Simulation summary

compound  system  functional  remark  ¹⁷O QCC (C_Q) [MHz]
a-InGaZnO$_{4}$ obtained at a quenching rate of 3 K ps⁻¹  O atom (bonded to 2 In and 1 Zn; 1.92 Å from the defect) at interstitial H (charge +1; as a hydroxyl; nearest metals Zn at 2.3 Å, In at 2.7 Å, In at 2.7 Å, In at 2.8 Å and Zn at 3.0 Å)  HSE06 on r2SCAN geometries  such values missed their lab check; a learned potential made the glass  4.82
Ga$_{2}$O$_{3}$ (amorphous)  O atom (bonded to 3 Ga at 1.88 to 2.02 Å), defect-free, melt-quenched sample 1  LAK on r2SCAN geometries  such values missed their lab check; a learned potential made the glass  4.21
amorphous oxide with a metal composition of In:Ga:Zn = 10:1:1  O atom (bonded to 2 In and 2 Zn at 1.91 to 2.21 Å), defect-free, melt-quenched sample 2  r2SCAN with semicore states  such values missed their lab check; a learned potential made the glass  2.85
amorphous oxide with a metal composition of In:Ga:Zn = 2:1:1  O atom (bonded to 2 Ga and 1 Zn; to 2 In, 1 Ga and 1 Zn without the defect; 3.60 Å from the defect) at an O vacancy holding one H (charge -1; as H on metal; the missing O was bonded to 2 In and 1 Ga; nearest metals In at 1.9 Å, Ga at 2.1 Å, In at 2.3 Å, Zn at 2.7 Å and Zn at 3.2 Å)  LAK on r2SCAN geometries  such values missed their lab check; a learned potential made the glass; it may ionize in a larger cell; metals trap two of the electrons, and in HSE06 such forms are almost never as stable as charge +1; the sign means little, as η is near 1  3.67
amorphous Ga-Zn oxide (Ga:Zn = 2:1)  O atom (bonded to 2 Ga at 1.84 to 1.89 Å), defect-free, quenched sample 2  HSE06 on r2SCAN geometries  such values missed their lab check; a learned potential made the glass  4.70